Task: estimate the r2SCAN result for the (110) surface of FeCo2B (space group Pnma).
Answer: r2SCAN E$_{ads}$(H$_{2}$, molecular) -0.30 eV

Task: estimate the r2SCAN result for the (101) surface of ScGeO (space group P4/nmm).
Answer: r2SCAN E$_{ads}$(H$_{2}$, molecular) -0.11 eV